an isolated pair of neutral As and Ba atoms, lowest electronic state found, classical scattering by the repulsive part of the potential, by centre-of-mass energy | scalar-relativistic ωB97M-V (remark: not checked against measurements) | momentum-transfer cross section (at 100 eV) 5.31 Å² | momentum-transfer cross section (at 300 eV) 3.24 Å² | momentum-transfer cross section (at 1000 eV) 1.76 Å² | momentum-transfer cross section (at 3000 eV) 0.922 Å²
gaseous SnBrI⁻, doublet, anion of: bromoiodotin | ωB97X-D3(BJ) | harmonic wavenumber (mode 1 of 3 in ascending order) 59 cm-1 | harmonic wavenumber (mode 2 of 3 in ascending order) 170 cm-1 | harmonic wavenumber (mode 3 of 3 in ascending order) 204 cm-1
Sc/V co-doped tetragonal ZrO2 (P42/nmc) with 6.25% Sc and 6.25% V on the cation sites, fully relaxed, single Zr28Sc2V2O64 SQS | DFT-LDA (remark: not checked against measurements; the cell is held, and may deform if free) | mean optical permittivity 5.68
the gas-phase dissociative ionization e⁻ + TiF3(OH) → TiF3 + OH⁺ + 2 e⁻ | B2GP-PLYP-D3(BJ)//ωB97X-D3(BJ) (remark: not checked against measurements) | thermochemical threshold energy at 0 K 17.53 eV
Si(OH)3–CH3 + H3PO4 (aqueous Si–C cleavage, low-k organosilicate cluster model), with 3 extra water molecules treated explicitly, 1 mol L⁻¹ etchant, via a dissociative pathway | ωB97M-V/SMD//B3LYP-D4 (remark: this method missed its lab check) | electronic energy of the reactant complex relative to the separated reactants -53.1 kJ/mol | electronic energy of the first transition state relative to the separated reactants (Si-C breaks and 2 H transfers) 115.1 kJ/mol | electronic energy of the intermediate relative to the separated reactants (with the bond broken and nothing in its place) 83.2 kJ/mol | electronic energy of the second transition state relative to the separated reactants (Si-O forms and 4 H transfers) 93.4 kJ/mol | electronic energy of the product complex relative to the separated reactants -131.0 kJ/mol
amorphous Ta2O5 surface bearing 4.7 OH groups per nm², reaction O-H* + Ru(EtCp)(dmpd) → O-Ru(EtCp)* + Hdmpd (Ru(EtCp)(dmpd) = (2,4-dimethylpentadienyl)(ethylcyclopentadienyl)ruthenium), cell footprint 1.27 nm² | ωB97M-V//r2SCAN+rVV10 (remark: r2SCAN+rVV10 missed its lab check on barriers; a lower path may exist; one patch of a glass that a learned potential made; the saddle may be that of another motion; the slab has a lower form) | activation barrier (from the adsorbed state) 0.77 eV | transition-state energy (relative to the separated reactants) -0.80 eV
aqueous oxidation of the Si-H bond of Si(OSiH3)3-H (a cluster model of silicon's native oxide) by H2O2 with F⁻, extra explicit H2O: 3, etchant: 1 M and preassociated, oxidation: multistep | ωB97M-V/SMD//B3LYP-D4 (remark: this method missed its lab check; probably too high, as this functional overestimates saddles with a long O-O bond) | electronic energy of the second transition state relative to the separated reactants (H-O forms, Si-H breaks, O-O breaks and 2 H transfers) 60.4 kJ/mol
CH3CH2CH adsorbed on the Mo (321) facet | rev-vdW-DF2 (remark: this method missed its lab check) | formation energy (against CH4(g) and H2(g)) 1.36 eV
InGaZnO4 (amorphous), O atom (bonded to 2 In and 1 Ga; 3.17 Å from the defect) at interstitial H (charge -1; as a hydroxyl; nearest metals Ga at 2.5 Å, Ga at 2.5 Å, Zn at 2.6 Å, Zn at 3.0 Å and In at 3.3 Å) | r2SCAN meta-GGA (remark: such values missed their lab check; a learned potential made the glass; it may ionize in a larger cell; metals trap two of the electrons, and in HSE06 such forms are almost never as stable as charge +1; includes a lasting rearrangement of the glass) | quadrupole coupling C_Q of ¹⁷O 5.64 MHz | field-gradient asymmetry η 0.50
Cl at the coincidence interface of Ir(111) with bcc Ta(110), most stable interstitial site, one solute atom per 0.77 nm², matched at 6:5 surface cells, rotated by 19.5°, Ta strained by 0.8% and -1.3% | r2SCAN meta-GGA (remark: not checked against measurements; an idealized interface, with no sites tried inside the Ta) | segregation energy from a substitutional site in bulk Ir (negative if bound) -2.09 eV
β-Si3N4 [P6_3/m], magnesium–hydrogen complex (Mg(Si)–H(i)), charge 0, spin 1/2, about Cs symmetry, nucleus: H with 1 N at 1.03 Å and 1 Mg at 2.12 Å, part of the defect, 3.75 Å from the atom with the most spin | r2SCAN on HSE06 geometries | isotropic ¹H hyperfine coupling a -0.03 MHz | axial ¹H hyperfine coupling b (A∥ = a + 2b) 1.01 MHz | net spin on the atom (in its Voronoi cell) 0.000 electrons
gas-phase dissociation NsBu2 → CH3CH2CH(CH3)NC(CH3)CH2CH3 + H, parent molecule: di-sec-butylaminyl radical | ωB97M-V//ωB97X-D3(BJ) (remark: not checked against measurements) | bond dissociation energy at 0 K 1.21 eV